Simulation summary

1. ZrGeO4 (space group P-4m2): GGA-PBEsol calculated density 5.980 g/cm³, avg. NN distance rNN 1.948 Å, cell parameter a 3.431 Å, unit-cell parameter c 5.375 Å, average of the 4 shortest interatomic distances from the Ge site 1.916 Å
2. Sb4S3Se3, atomically thin sheet, biaxially strained in plane by -1%: r²SCAN (remark: doubtful) conduction band minimum below the vacuum level 4.38 eV
3. Ge3Sn3N8 (space group Pm), -2% uniaxial strain along [001]: GGA-PBE (remark: doubtful) hole effective mass mh* harmonically averaged over directions 1.385 m₀
4. cubic GaP: LAK compression modulus 80 GPa [experimental value: bulk modulus 88.3 GPa]